Calculations on an O vacancy near the interface of amorphous Al2O3 on ZnO(11-20) (0.5 Å into the amorphous Al2O3 from interface 1, at a site bonded to 2 Al + 1 Zn, Fermi level at the VBM of ZnO, against O2 molecules) with r²SCAN (remark: one site in one model; not checked against measurements) yield a defect formation energy in charge state 0 of 5.97 eV.

With HSE06, we obtain for an As vacancy near the heterointerface of In<sub>0.5</sub>Ga<sub>0.5</sub>As grown pseudomorphically on InP(001) (9.6 Å into the In0.5Ga0.5As from interface 2, at a site bonded to 2 Ga + 2 In, Fermi level at the VBM of In0.5Ga0.5As, against grey As) (remark: one site in one model; the defect moves or rebonds away from this site; not converged with the cell's size; not checked against measurements) a defect formation energy in charge state -3 of 5.67 eV.

With r²SCAN+rVV10//rev-vdW-DF2, we obtain for atomic H adsorbed on Al/Co-terminated CoAl(110) precovered with 4.4 AlCl per nm² (lateral cell area: 0.91 nm²) (remark: the same calculation in rev-vdW-DF2 missed its lab check on clean surfaces; the slab's lower magnetic state isn't used) a formation energy E<sub>f</sub> with respect to gaseous H<sub>2</sub> of -0.79 eV and an adsorption energy penalty vs. the clean surface (positive = weaker binding) of 0.07 eV.

Calculations on Ga_Al point defect close to the interface of amorphous Al<sub>2</sub>O<sub>3</sub> on amorphous InGaZn<sub>4</sub>O<sub>7</sub> (0.0 Å into the amorphous InGaZn4O7 from interface 2, at a site bonded to 4 O, Fermi level at the VBM of amorphous InGaZn4O7, against α-Ga and fcc Al) with r²SCAN (remark: one site in one model; not checked against measurements) yield a defect formation energy in charge state 0 of 3.08 eV.

Calculations on atomic H adsorbed on Al-terminated θ-CuAl2(001) precovered with 16.4 H per nm² (lateral cell area: 1.46 nm²) with RPBE//rev-vdW-DF2 (remark: the same calculation in rev-vdW-DF2 missed its lab check on clean surfaces; the surface itself rearranges; the search may have missed a lower arrangement of the layer; may include a further rebuilding of the surface) yield a formation energy E<sub>f</sub> with respect to gaseous H<sub>2</sub> of 0.19 eV and an adsorption energy penalty vs. the clean surface (positive = weaker binding) of 0.22 eV.

Calculations on a single Si vacancy in the near-interface region of Si<sub>2</sub>N<sub>2</sub>O on (001)-oriented Si (in Si, 3.5 Å from interface 2, site coordinated by 4 Si, E<sub>F</sub> at the Si VBM, chemical potential referenced to Si) with HISS (remark: one site in one model; a nearby site is lower; a lower state of another sort isn't counted; includes a wider rearrangement of the stack; not converged with the cell's size; not checked against measurements) yield a defect formation energy in charge state 0 of 2.99 eV.

With optB88-vdW//rev-vdW-DF2, we obtain for the CCHCHO adsorbate on Pt(111) (remark: the same calculation in rev-vdW-DF2 missed its lab check) a ΔE<sub>f</sub> (vs. CH<sub>4</sub>(g), H<sub>2</sub>O(g), H<sub>2</sub>(g)) of 3.67 eV.

With HSE06, we obtain for an O vacancy near the interface of amorphous SiO2 on β-Ga2O3(-201) (6.1 Å into the β-Ga2O3 from interface 1, at a site bonded to 4 Ga, Fermi level at the VBM of β-Ga2O3, against O2 molecules) (remark: one site in one model; not converged with the cell's size; not checked against measurements) a defect formation energy in charge state +2 of -1.72 eV.

With optB88-vdW//rev-vdW-DF2, we obtain for SiHI<sub>2</sub>* on Si-terminated tetragonal MoSi<sub>2</sub>(112) with Br* preadsorbed at 6.5 nm⁻² (lateral cell area: 1.24 nm²) (remark: the same calculation in rev-vdW-DF2 missed its lab check on clean surfaces; the surface itself rearranges; the layer rearranges into a higher form than its reference, and a lower one may exist; the layer has a lower arrangement that the search missed) a ΔE<sub>f</sub> (vs. HI(g), SiH<sub>4</sub>(g), H<sub>2</sub>(g)) of -1.68 eV.

Calculations on an O vacancy near the interface of Hf<sub>0.5</sub>Zr<sub>0.5</sub>O<sub>2</sub>/SiO<sub>2</sub> on the Si(001) substrate (3.6 Å into the amorphous Hf0.5Zr0.5O2 from interface 2, the first interface of SiO2 with Hf0.5Zr0.5O2, at a site bonded to 1 Hf + 3 Zr, Fermi level at the VBM of Si, against O2 molecules) with HSE06 (remark: one site in one model; the defect moves or rebonds away from this site; not converged with the cell's size; a lower structure may be missing; not checked against measurements) yield a defect formation energy in charge state +2 of 2.81 eV.

With r²SCAN+rVV10, we obtain for an extra hydrogen atom in an interstitial position near the boundary between Al<sub>2</sub>O<sub>3</sub> (amorphous) and MoS<sub>2</sub> (monolayer) (0.3 Å into the monolayer MoS2 from interface 2, bonded to 1 O at charge +1, bonded to 1 S at charge -1, Fermi level at the VBM of monolayer MoS2, against H2 molecules) (remark: one site in one model; includes a wider rearrangement of the stack; its depth differs with its charge; not checked against measurements) a defect formation energy in charge state +1 of -3.32 eV.

With rev-vdW-DF2, we obtain for HfH(NH2)CpCl2 adsorbed on Hf/N-terminated HfN(100) (remark: this method missed its lab check) an E<sub>form</sub> (ref. Hf(s), CH<sub>4</sub>(g), HCl(g), NH<sub>3</sub>(g), H<sub>2</sub>(g)) of -3.04 eV.

With HSE06, we obtain for H interstitial in amorphous In-Sn-Zn-O (In:Sn:Zn = 1:1:1) (site average, E<sub>F</sub> at the conduction-band edge, referenced to ½H<sub>2</sub>) (remark: a learned potential made the glass; not checked against measurements; some of its traps are shallow in r2SCAN, and may ionise in a larger cell) a formation energy in charge state -1 of 0.79 eV.

Calculations on interstitial hydrogen near the interface between Al<sub>2</sub>O<sub>3</sub> and Si(001) (0.8 Å into the Si from interface 1, the upper (001) face of Si against Al2O3, bonded to 1 O at charge +1, bonded to 1 Si at charge -1, Fermi level at the VBM of Si, against H2 molecules) with HISS (remark: one site in one model; its depth differs with its charge; not checked against measurements) yield a defect formation energy in charge state +1 of -0.53 eV.

With rev-vdW-DF2, we obtain for HCO adsorbed on Si-terminated ZrSi<sub>2</sub>(021) (axes c < a < b) (remark: this method missed its lab check) a ΔE<sub>f</sub> (vs. CH<sub>4</sub>(g), H<sub>2</sub>O(g), H<sub>2</sub>(g)) of 1.15 eV.

With optB88-vdW//rev-vdW-DF2, we obtain for CHC(ads) on (Al,Ir)-terminated IrAl(110) with preadsorbed Al (15.6 nm⁻²) (lateral cell area: 1.02 nm²) (remark: the same calculation in rev-vdW-DF2 missed its lab check on clean surfaces) a formation energy referenced to gas-phase CH<sub>4</sub> and H<sub>2</sub> of 3.34 eV and an adsorption energy penalty vs. the clean surface (positive = weaker binding) of 0.39 eV.